DFT (LDA) predicts that ordered Sn₀.₁Si₀.₉ in R3m (using the GeSi₉ cell parameters) has an electronic density of states near the Fermi level (within about 0.2 eV) of 0.079 states/eV per atom.
DFT-r2SCAN predicts that TaNbMn in Imma (using the TaVMn cell parameters) has an electronic density of states near the Fermi level (within about 0.2 eV) of 0.911 states/eV per atom.
PBEsol on HSE06 bands + spin-orbit coupling gives half-Heusler ScPdSb a μn (directional avg., T = 300 K) of 95.57 cm²/(V s) and a μp at 300 K (isotropic average) of 610.7 cm²/(V s).
DFT-HSE06 gives ordered Mg₀.₅Zn₀.₅Se in P4̄m2 a computed min. direct gap of 2.881 eV.
DFT-HSE06 gives In2SnS5 in P1 (on the lattice of In2SnSe5) (remark: without LO-TO splitting) a highest-frequency Γ mode without LO–TO splitting of 378 cm^-1.
MACE-MPA-0 (machine-learned potential) gives Na₂AuCuTe₂ in P6̄m2 a cell volume per atom of 26.9 Å³/atom.
SevenNet-0+D3(BJ) (machine-learned potential) gives CaLaZnNbO₆ in P1 a formation energy of -2.80 eV atom⁻¹.
BEEF-vdW predicts that Cs₂PbCl₂At₂ in I4/mmm has a CBM effective mass of 0.39 m₀.